Computed values

We ran r²SCAN on monoclinic TiPt3Al [C2/c, No. 15] and found that its mean interband ε2 from 800 to 2500 nm is 33.
We ran r²SCAN on tetragonal La2Rh3AgAs4 [P-4m2, No. 115] and found that its mean interband ε2 from 800 to 2500 nm is 28.
We ran r2SCAN+rVV10 on Y8Sn3Te4S [R-3m] and found that its mean interband ε2 from 800 to 2500 nm is 7.5.
We ran r2SCAN+rVV10 on AgTe5 [Cm] and found that its mean interband ε2 from 800 to 2500 nm is 12.
When tetragonal HfNi5P [P4/mmm, No. 123] is calculated with r²SCAN, the mean interband ε2 from 800 to 2500 nm is 34.
We ran r²SCAN on tetragonal Ti4RuAg [P4/mmm, No. 123] and found that its mean interband ε2 from 800 to 2500 nm is 38.
We ran r²SCAN on tetragonal Fe2RhAu [I4/mmm, No. 139] and found that its mean interband ε2 from 800 to 2500 nm is 23.
When Y2Rh3IrSi4 [P-4m2] is calculated with r²SCAN, the mean interband ε2 from 800 to 2500 nm is 35.
When hexagonal Mg2AuAl [P6_3/mmc, No. 194] is calculated with r²SCAN, the mean interband ε2 from 800 to 2500 nm is 8.0.
We ran r2SCAN+rVV10 on rhombohedral SrLa4Y3Se8 [R-3m, No. 166] and found that its mean interband ε2 from 800 to 2500 nm is 4.5.
We ran r²SCAN on monoclinic Zr8CN2 [C2/m, No. 12] and found that its mean interband ε2 from 800 to 2500 nm is 36.
When YRh2Sb [P21/m] is calculated with r²SCAN, the mean interband ε2 from 800 to 2500 nm is 23.